Calculated properties

Compound; Space group; Functional; Result
Li2H; R-3m; PBEsol; "logarithmic mean energy of the phonons that couple 26.3 meV; London penetration depth without defects 58 nm; coherence length without defects 318 nm; spread of the superconducting gap over the Fermi surface 84 %; product of λ and the phonons' mean square energy 1125 meV²"
ZnHfF6; R-3; r2SCAN; "density 5.12 g/cm³; energy above competing phases 10 meV/atom; cohesive energy 5.15 eV/atom"